Calculated properties

Task: estimate the DSH result for Lu3Y2GaN6 [P-6m2] (cell parameters taken from Sc3Y2GaN6).
Answer: theoretical E_gap 2.56 eV

Q: What does r2SCAN give for MnRh2Sb [Fm-3m] (cell parameters taken from MnCo2Sb)?
A: The theoretical E_gap is 0.00 eV.

Q: What does WC give for ScNiSn [F-43m]?
A: The theoretical E_gap is 0.00 eV.

Q: What does LDA give for SnPt2Se6 [P-3m1] (under an applied pressure of 8 GPa)?
A: The theoretical E_gap is 0.00 eV.